Sn2GeSi [#166] / PET-OMat-S (machine-learned potential) / stiffness matrix element C44: 23.82 GPa / polycrystalline Poisson's ratio ν (Hill average): 0.265 / estimated Vickers hardness (empirical correlation): 3.900 GPa / polycrystalline P-wave velocity: 4.081 km/s / aggregate shear-wave velocity VS: 2.309 km/s / elastic Debye temperature θD: 248.9 K
Y5CoHg4 [#123] / HSE06 hybrid DFT / electronic density of states near the Fermi level (within about 0.2 eV): 0.542 states/eV per atom / spin polarization ratio near the Fermi energy: 3.13 % / largest local spin magnetic moment μ_spin: 1.802 Bohr magnetons
YC2 [C2/m] / PET-OMat-S (machine-learned potential) / Voigt–Reuss–Hill shear modulus: 55.03 GPa / aggregate Young's modulus Y (VRH): 137.5 GPa / polycrystalline Poisson's ratio ν (Hill average): 0.249 / polycrystalline P-wave velocity: 5.914 km/s / aggregate shear-wave velocity VS: 3.416 km/s / elastic Debye temperature θD: 477.1 K
SrHfO3 [Cmcm], +1% uniaxial strain along [100] / DFT (PBEsol) / me*: 0.55 m₀
Mg2Ge2Sb3P [#5] / DFT (PBEsol) / mh* (harmonic average over directions): 0.117 m₀
ramsdellite TiO2 [#62], +1% biaxial strain in the (100) plane / DFT (PBEsol) / calculated bandgap energy: 2.52 eV; vs measured: unstrained TiO2 (phase not stated): band gap 3.03 eV (0 K)
Ti3VAl2N2 [#187] / HSE06 hybrid DFT (remark: doubtful: it includes the strain energy of another functional's geometry) / relative energy E_rel (reference: P3m1 ordering): 1.397 meV per atom
TiSSe [#5], C2 order / vdW-DF-cx (remark: doubtful: it includes the strain energy of another functional's geometry) / relative energy E_rel (reference: I212121 ordering): 0.067 meV per atom
PdAu2In2 [#164] / DFT-LDA / electronic density of states near the Fermi level (within about 0.2 eV): 0.377 states/eV per atom
PbB2S4 [#97] / HSE06 hybrid DFT / calculated minimum direct band gap: 3.425 eV
LiBGeS4 [#5] / WC (remark: doubtful: it includes the strain energy of another functional's geometry) / heat of formation: -0.51 eV/atom
MgVSe2 [#12] / DFT (PBEsol) / Voigt–Reuss–Hill shear modulus: 42.36 GPa / aggregate Young's modulus Y (VRH): 107.3 GPa / highest phonon frequency at q = 0 for the cell used in the calculation: 259.2 cm⁻¹ / polycrystalline Poisson's ratio ν (Hill average): 0.267 / polycrystalline P-wave velocity: 5.084 km/s / aggregate shear-wave velocity VS: 2.865 km/s